Simulation summary

crystal & symmetry & system & method & electron work function [eV] \\
\hline
HfAgCuIn & F$\bar{4}$3m, No. 216 & (110) face, 9.2 Å slab & HSE & 4.6 \\
L21 Ni$_2$CuSb & - & (110) face, 10.4 Å slab & HSE12s+SOC & 4.7 \\
Nb$_3$AsP$_2$ & Fdd2, No. 43 & (100) face, 5.9 Å slab & GGA-PBEsol & 3.9 \\
Y$_8$RuCu$_2$ & C2/m, No. 12 & (110) face, 9.6 Å slab & GGA-PBEsol & 3.0 \\
ScIr$_2$Ga$_4$ & R$\bar{3}$m, No. 166 & (0001) face, 20.7 Å slab & vdW-DF-cx & 4.1 \\
LaNi$_4$In$_6$ & I$\bar{4}$2m, No. 121 & (100) face, 10.0 Å slab & r²SCAN & 4.2 \\
TaVB$_3$ & Cmcm, No. 63 & (001) face, 7.6 Å slab & HSE & 4.5 \\
Mg$_5$Rh$_6$Sn & Cmmm, No. 65 & (010) face, 13.1 Å slab & GGA-PBEsol & 4.3 \\
Fe$_8$Sn & I4/mmm, No. 139 & (001) face, 7.1 Å slab & HSE & 4.4 \\
LaRu$_2$Sb$_2$ & - & thin (101)-oriented layer, around 8 Å in thickness, indices relative to the ordered structure's axes & r²SCAN & 4.5 \\
PtPdTeSe$_3$ & Pc, No. 7 & (010) face, 12.0 Å slab & r²SCAN & 4.8 \\
L12 Fe3Ni & Pm-3m & (111) surface, 6.0 Å film & GGA-PBEsol & 5.1 \\
SrHfIr2Al (100) surface & I-4m2, no. 119 & d_slab = 8.5 Å & GGA-PBEsol & 3.6 \\
Fe$_5$Rh & C2/m, No. 12 & (100) face, 4.3 Å slab & r²SCAN & 3.6 \\
TiNb$_2$Mo$_6$ & P$\bar{1}$, No. 2 & (010) face, 13.3 Å slab & r2SCAN+SOC & 4.5 \\
Ti$_4$GaSn & P$\bar{6}$m2, No. 187 & (11$\bar{2}$0) face, 6.9 Å slab & r²SCAN & 4.4 \\
Ba$_3$Sr$_2$In$_4$ & P$\bar{3}$m1, No. 164 & (10$\bar{1}$1) face, 18.4 Å slab & optPBE-vdW & 2.6 \\
BaMo$_3$Te$_3$ & P6$_3$/m, No. 176 & (0001) face, 9.1 Å slab & GGA-PBEsol & 3.5 \\
MgLa$_3$Y$_2$ & P4/mmm, No. 123 & (101) face, 10.6 Å slab & GGA-PBEsol & 3.1 \\
Fe$_2$CoPd$_3$ & P4/mmm, No. 123 & (101) face, 10.3 Å slab & r²SCAN & 4.3 \\
Sc3CuAl2 & P4/mmm & (101) surface, 6.1 Å film & r²SCAN & 3.8 \\
NbW$_4$ & C2/m, No. 12 & (110) face, 4.2 Å slab & HSE & 4.5 \\
YSc4Pd5 & P4/mmm & (101) surface, 6.5 Å film & r²SCAN & 3.7 \\
Sc$_4$HfRu & P4/mmm, No. 123 & (110) face, 4.5 Å slab & HSE & 3.3 \\